Calculated properties

the elementary step Ir(CH<sub>2</sub>CHCH<sub>2</sub>)<sub>3</sub>* → Ir(CH<sub>2</sub>CHCH<sub>2</sub>)<sub>2</sub>(CH<sub>2</sub>CCH<sub>2</sub>)* + H* on CO-covered Ir(111) with 5.6 preadsorbed CO per nm² (periodic surface cell of 1.61 square nanometres) was studied in harmonic transition-state theory on r2SCAN+rVV10//rev-vdW-DF2 (remark: the same calculation in rev-vdW-DF2 missed its lab check on clean surfaces' barriers; the barrier may be too low, as DFT didn't follow the whole path; any barrier to entering the layer is left out; may be too fast, as any rise to the separated fragments isn't counted), where its log10(s<sub>r</sub>) at 300 °C, with s<sub>r</sub> the reactive sticking coefficient without blocking by the layer equals 0.0.
the reaction NH3* → NH2* + H* on Mo(321) precovered with 1.8 acac per nm² (1.67 nm² cell, acac: acetylacetonate) was studied in harmonic transition-state theory on RPBE//rev-vdW-DF2 (remark: the layer has a lower arrangement that the search missed; any barrier to entering the layer is left out), where its log10(s<sub>r</sub>) at 300 °C, with s<sub>r</sub> the reactive sticking coefficient without blocking by the layer equals -3.8.
the reaction RuCp2* → Ru(Cp)* + (Cp)* on Ru(0001) was studied in harmonic transition-state theory on r2SCAN+rVV10//rev-vdW-DF2 (remark: the same calculation in rev-vdW-DF2 missed its lab check on barriers; the saddle is mainly another motion than the bond's breaking), where its log10 γ at 300 °C, γ = reaction probability per gas-surface collision equals -1.1.
Within harmonic transition-state theory on r2SCAN+rVV10//rev-vdW-DF2, the reaction CH3OH* → CH3O* + H* on Rh(211) precovered with 1.7 hfac per nm² (1.78 nm² cell, hfac: hexafluoroacetylacetonate) (remark: the same calculation in rev-vdW-DF2 missed its lab check on clean surfaces' barriers; the layer has a lower arrangement that the search missed; the search may have missed a lower arrangement of the layer; any barrier to entering the layer is left out; the slab's lower magnetic state isn't used) is found to have a log10(s<sub>r</sub>) at 300 °C, with s<sub>r</sub> the reactive sticking coefficient without blocking by the layer of -0.3.